Simulation summary

RPBE predicts that diffusion of the Ti self-interstitial along the Σ3 (111)[1-10] symmetric tilt grain boundary in rock-salt TiN (remark: not checked against measurements) has an energy barrier to migration along [1-10] of 1.10 eV, an energy barrier to migration along [11-2] of 1.10 eV, a migration barrier along the easiest direction, referenced to bulk of 0.94 eV and a migration barrier in the easiest direction minus the bulk's, plus the segregation energy of -0.53 eV.
RPBE gives diffusion of the pair of substitutional Ru and a vacancy on Rh sites along the Σ5 (310)[001] symmetric tilt grain boundary in CsCl-type RhAl (remark: not checked against measurements) an energy barrier to migration along [001] of 2.27 eV, an energy barrier to migration along [1-30] of 4.30 eV, a migration barrier along the easiest direction, referenced to bulk of -1.49 eV and a migration barrier in the easiest direction minus the bulk's, plus the segregation energy of -1.67 eV.
RPBE+D4 gives diffusion of the interstitial H along the coincidence interface of Al-terminated θ-CuAl2(001) with two sheets of graphene (matched at 3:20 surface cells, rotated by 15°, graphene strained by 3.5% and -0.4%) (remark: the same calculation in r2SCAN missed its lab check; an idealized interface; its electronic state is unsure; its dispersion energy is unsure) an energy barrier to migration along [010] of 0.59 eV and an energy barrier to migration along [-100] of 0.59 eV.
RPBE on r²SCAN geometries predicts that diffusion of interstitial Cu in Mo3Si (Pm-3n, No. 223) (remark: not checked against measurements) has a migration energy for three-dimensional diffusion of 0.24 eV and a dissolution energy of Cu at the rate-limiting saddle point (reference: bulk copper) of 6.01 eV.
PBEsol predicts that diffusion of the interstitial H along the coincidence interface of Al-terminated θ-CuAl2(001) with N-terminated WC-type TaN(0001) (matched at 3:15 surface cells, rotated by 15°, TaN strained by 0.1% and -3.7%) (remark: the same calculation in r2SCAN missed its lab check; an idealized interface) has an energy barrier to migration along [010] of 0.74 eV, an energy barrier to migration along [-100] of 0.74 eV, a migration barrier along the easiest direction, referenced to bulk of 0.73 eV and a migration barrier in the easiest direction minus the bulk's, plus the segregation energy of 0.21 eV.
r2SCAN gives vacancy-mediated Fe diffusion in HfB2 (P6/mmm, No. 191) (replacing hafnium, with a hafnium-site vacancy as its partner) (remark: not checked against measurements; an upper bound; activation energies built on it missed their lab check) a migration barrier within the (001) plane of 5.07 eV and a highest transition-state energy among the impurity hops, referenced to the ground-state impurity–vacancy complex of 2.09 eV.
optB86b-vdW on r²SCAN geometries gives Ga migration by the vacancy mechanism in OsAl (Pm-3m) (on Al's site, paired with a vacancy of Al) (remark: not checked against measurements; an upper bound; activation energies built on it missed their lab check) a migration energy for three-dimensional diffusion of 3.59 eV and a highest transition-state energy among the impurity hops, referenced to the ground-state impurity–vacancy complex of 3.09 eV.
r2SCAN gives Nb migration by the vacancy mechanism in Os (P63/mmc) (on Os's site, paired with a vacancy of Os) (remark: not checked against measurements) a migration barrier within the (001) plane of 3.20 eV, an upper-bound activation energy for migration in three dimensions of 3.32 eV, a highest transition-state energy among the impurity hops, referenced to the ground-state impurity–vacancy complex of 2.04 eV and an impurity–vacancy binding energy (positive if attractive) of 0.20 eV.
PBEsol on r²SCAN geometries gives Cr migration by the interstitial mechanism in TaB2 (P6/mmm) (remark: not checked against measurements) a migration barrier within the (001) plane of 2.14 eV, a migration energy for three-dimensional diffusion of 2.94 eV, a dissolution energy of Cr at the rate-limiting saddle point (reference: bulk chromium) of 8.85 eV, an E_int − E_min, with E_int for the true interstitial and E_min for the lowest-energy form, on a host site of 1.76 eV and a diffusion barrier between interstitial sites, excluding paths that rest on a host atom's site of 0.37 eV.
RPBE on r²SCAN geometries gives Ge migration by the vacancy mechanism in NbB2 (P6/mmm) (on Nb's site, paired with a vacancy of Nb) (remark: not checked against measurements; an upper bound; activation energies built on it missed their lab check) a migration barrier within the (001) plane of 4.29 eV, an upper-bound activation energy for migration in three dimensions of 7.02 eV and a highest transition-state energy among the impurity hops, referenced to the ground-state impurity–vacancy complex of 0.62 eV.
optB86b-vdW on r²SCAN geometries gives Mn migration by the interstitial mechanism in W (Pm-3n) (remark: not checked against measurements; activation energies built on it missed their lab check) a migration energy for three-dimensional diffusion of 0.83 eV.
r2SCAN predicts that vacancy-mediated Li diffusion in Al3Ru2 (I4/mmm, No. 139) (replacing aluminum, with an aluminum-site vacancy as its partner) (remark: not checked against measurements; an upper bound; activation energies built on it missed their lab check) has a migration barrier within the (001) plane of 0.92 eV, an upper-bound activation energy for migration in three dimensions of 2.90 eV and a highest transition-state energy among the impurity hops, referenced to the ground-state impurity–vacancy complex of 0.31 eV.
r2SCAN gives vacancy-mediated Ag diffusion in Ti3SiC2 (P6_3/mmc, No. 194) (replacing silicon, with a silicon-site vacancy as its partner) (remark: not checked against measurements; activation energies built on it missed their lab check) a migration barrier within the (001) plane of 0.64 eV and a highest transition-state energy among the impurity hops, referenced to the ground-state impurity–vacancy complex of 0.47 eV.
RPBE predicts that the Ru(i) defect in Ru2Si (Pnma, No. 62) (remark: the same calculation in r2SCAN missed its lab check on diffusion in compounds; its lowest form is Ru on Si's site plus Si interstitial; the path runs obliquely to this direction) has a c-axis migration barrier of 0.99 eV, a c-axis diffusion activation energy Q, E_f + E_m, stoichiometric composition at 300 °C of 4.29 eV and an activation energy for c-axis migration, measured from the lowest-lying metastable configuration on the path of 0.33 eV.
r2SCAN gives Rh migration by the interstitial mechanism in TaN (P-62m) (remark: not checked against measurements) an activation energy for migration in the [001] direction of 2.71 eV, an upper-bound activation energy for migration in three dimensions of 3.39 eV, an E_int − E_min, with E_int for the true interstitial and E_min for the lowest-energy form, on a host site of 0.82 eV and a diffusion barrier between interstitial sites, excluding paths that rest on a host atom's site of 1.89 eV.
PBEsol on r²SCAN geometries gives diffusion of interstitial Os in AlTiN2 (I4_1/amd, No. 141) (atomically ordered alloy) (remark: not checked against measurements) an activation energy for migration in the [100] direction of 1.88 eV, a migration energy for three-dimensional diffusion of 1.93 eV and a dissolution energy of Os at the rate-limiting saddle point (reference: bulk osmium) of 12.28 eV.